Simulation summary

Calculations on CoNiSi4 (#166) (-2.4% (0001) biaxial strain) with DFT (PBEsol) yield an out-of-plane strain normal to (0001) of 1.812 %. With DFT (PBEsol), we obtain for Sn5Si3 (#156) (+1.5% (0001) biaxial strain) an out-of-plane strain normal to (0001) of -0.806 %. Calculations on Ga2InAl2N5 (#160) (+2% (0001) biaxial strain) with DFT-LDA yield an out-of-plane strain normal to (0001) of -0.679 %. With DFT (PBE), we obtain for MgCd2O3 (P-3m1) (+1% biaxial strain in the (0001) plane) an out-of-plane strain normal to (0001) of -0.776 %. Calculations on AlPO4 (#186) (+1.2% (0001) biaxial strain) with DFT (PBE) yield an out-of-plane strain normal to (0001) of -0.956 %. Calculations on SnSiGe2 (R3m) (-3% biaxial strain in the (0001) plane) with DFT (PBEsol) yield an out-of-plane strain normal to (0001) of 1.594 %. Calculations on WSTe (#164) (-2.25% (0001) biaxial strain) with PBE+D3(BJ) yield an out-of-plane strain normal to (0001) of 0.899 %. Calculations on InY2AlN4 (#156) (-1% (0001) biaxial strain) with DFT (PBEsol) yield an out-of-plane strain normal to (0001) of 1.306 %. Calculations on TaWCSi (#160) (+1% (0001) biaxial strain) with DFT (PBE) yield an out-of-plane strain normal to (0001) of -1.161 %. With DFT-LDA, we obtain for CdHgSSe (P3m1) (+2% biaxial strain in the (0001) plane) an out-of-plane strain normal to (0001) of -1.899 %. Calculations on Li2Sn2C3 (#160) (-0.8% (0001) biaxial strain) with DFT (PBEsol) yield an out-of-plane strain normal to (0001) of 0.409 %. Calculations on In6WO12 (#148) (+1.5% (0001) biaxial strain) with DFT (PBEsol) yield an out-of-plane strain normal to (0001) of -1.283 %. With DFT (PBE), we obtain for LaAgO2 (#187) (-4.5% (0001) biaxial strain) an out-of-plane strain normal to (0001) of 3.326 %. Calculations on CuCrS2 (R3m) (+1% biaxial strain in the (0001) plane) with DFT (PBEsol) yield an out-of-plane strain normal to (0001) of -0.689 %. Calculations on FeCoSi (#164) (+2.4% (0001) biaxial strain) with DFT (PBE) yield an out-of-plane strain normal to (0001) of -1.345 %. Calculations on α-NaS (#189) (-2% (0001) biaxial strain) with DFT (PBE) yield an out-of-plane strain normal to (0001) of 0.831 %. Calculations on InAlSeTe (P3m1) (+0.8% biaxial strain in the (0001) plane) with rev-vdW-DF2 yield an out-of-plane strain normal to (0001) of -0.477 %. Calculations on W2MoO9 (#164) (+2% (0001) biaxial strain) with DFT (PBE) yield an out-of-plane strain normal to (0001) of -2.276 %. Calculations on Hf3P2S3 (#189) (-4.5% (0001) biaxial strain) with DFT (PBE) yield an out-of-plane strain normal to (0001) of 2.330 %. With rev-vdW-DF2, we obtain for WMoSe2Te2 (#187) (+1.2% (0001) biaxial strain) an out-of-plane strain normal to (0001) of -0.586 %. Calculations on Hf3SnSe8 (P-3m1) (+1.6% biaxial strain in the (0001) plane) with PBE+D3(BJ) yield an out-of-plane strain normal to (0001) of -1.127 %. With r2SCAN meta-GGA, we obtain for ZrTaNb2N4 (#156) (+1.2% (0001) biaxial strain) an out-of-plane strain normal to (0001) of -0.560 %. Calculations on calcite-type LuBO3 (+2% (0001) biaxial strain) with r2SCAN meta-GGA yield an out-of-plane strain normal to (0001) of -2.481 %. With DFT (PBEsol), we obtain for InAlN2 (P3m1) (+3% biaxial strain in the (0001) plane) an out-of-plane strain normal to (0001) of -2.099 %. Calculations on Zr4TiN5 (#166) (-0.5% (0001) biaxial strain) with DFT (PBEsol) yield an out-of-plane strain normal to (0001) of 0.397 %. Calculations on TaNbTe4 (#187) (-1% (0001) biaxial strain) with rev-vdW-DF2 yield an out-of-plane strain normal to (0001) of 0.413 %. With DFT (PBE), we obtain for 4H-SiC (-2.4% (0001) biaxial strain) an out-of-plane strain normal to (0001) of 0.480 %. Calculations on GeBi2Sb2Te7 (P-3m1) (-0.5% biaxial strain in the (0001) plane) with rev-vdW-DF2 yield an out-of-plane strain normal to (0001) of 0.517 %. With DFT-LDA, we obtain for Sc3InAlN5 (#160) (+2.4% (0001) biaxial strain) an out-of-plane strain normal to (0001) of -1.210 %. With PBE+D3(BJ), we obtain for Al2SeS (P-6m2) (+2.4% biaxial strain in the (0001) plane) an out-of-plane strain normal to (0001) of -1.306 %. With DFT (PBE), we obtain for InGaO3 (P63/mmc) (-0.8% biaxial strain in the (0001) plane) an out-of-plane strain normal to (0001) of 0.743 %. With DFT (PBE), we obtain for w-BN (#186) (-2.4% (0001) biaxial strain) an out-of-plane strain normal to (0001) of 0.282 %.